At the AM05 level, the tantalum vanadium sulfide TaV4S8 (C2/m, No. 12) shows a net magnetization of 0.35 Bohr magnetons per atom.
According to LDA, the (001) facet of iridium indium oxide IrIn2O6 (P4_2/mnm, No. 136) (slab thickness = 4.9 Å) has a net magnetization of 0.00 Bohr magnetons per atom.
According to r2SCAN+rVV10, the (110) facet of intermetallic CoNi4 (I4/m, No. 87) (slab thickness = 3.9 Å) has a net magnetization of 1.08 Bohr magnetons per atom.
At the BEEF-vdW level, the (110) facet of intermetallic VRuIrGa (F-43m, No. 216) (slab thickness = 6.4 Å) shows a net magnetization of 0.00 Bohr magnetons per atom.
At the TPSS level, Pt2CoNi4Al7 (Pm) shows a net magnetization of 0.05 Bohr magnetons per atom.
According to r2SCAN, a (10-10)-oriented film of intermetallic Hf2Ni4ZnGa (ca. 10 Å thick, outermost nickel exchanged for cobalt) has a net magnetization of 0.21 Bohr magnetons per atom.
According to GAM, Ru6Cu2IrCo6 (Cm) (remark: not the ground state) has a net magnetization of 0.86 Bohr magnetons per atom.
According to HSE06, the cobalt silicide Co3Si (Cmcm, No. 63) has a net magnetization of 1.05 Bohr magnetons per atom.